First-principles data

Q: What does DFT (PBEsol) give for the (10-10) surface of titanium platinum germanide (Ti6PtGe2) [#189] (12.4 Å film)?
A: The D(E) averaged from about 0.2 eV below to about 0.2 eV above EF is 1.263 states/eV per atom.

Task: estimate the DFT (r2SCAN) result for a Sb-on-S substitution (SbS) (next to 6 Mg) in MgPbSSe [#187] (1 in 8).
Answer: unit cell dimension a 4.017 Å, length of lattice vector c 13.85 Å, average distance from the impurity site to the 6 nearest atoms 2.900 Å and relative variation of the volume per atom 2.688 %

Task: estimate the hybrid DFT (HSE06) result for BaAl4O7 [P63/m].
Answer: elastic stiffness c44 88.48 GPa, isotropic Poisson ratio (VRH) 0.263, aggregate compressional wave velocity VP 8.249 km s⁻¹, vt (polycrystal) 4.680 km s⁻¹ and Debye temperature from elastic constants 685.8 K

Task: estimate the PET-OMat-S (machine-learned potential) result for a neutral vacant Ni site (VNi) (next to 4 Fe and 8 Ni) in Mn-Fe-Ni compound MnFeNi6 [#123] (32-atom cell, from the pure elements).
Answer: formation energy E_f 1.82 eV

Task: estimate the DFT (PBEsol) result for Zn substituting for Ni (site 3 of 3) in ScNi7 [P-6m2] (1 in 21).
Answer: D(E) averaged from about 0.4 eV below to about 0.4 eV above EF 1.314 states/eV per atom, spin polarisation of the electronic states near the Fermi level -30.77 %, net μ_spin per cell 5.366 μ_B and highest spin moment of any atom 0.413 μ_B

Q: What does HISS give for palladium platinum silicide (PdPt3Si4) [#6]?
A: The D(E) averaged from about 0.4 eV below to about 0.4 eV above EF is 0.185 states/eV per atom and the formation energy referenced to the Pnma phases of PtSi and PdSi is -7.018 meV/atom.

Q: What does hybrid DFT (HSE06) give for the (11-20) surface of calcium gold phosphide (CaAuP) [#194] (8.5 Å film)?
A: The electron affinity is 2.95 eV.

Q: What does PET-OMat-S (machine-learned potential) give for the Sc-Ir-In compound Sc5Ir4In [#123]?
A: The V/N is 18.3 A^3/atom.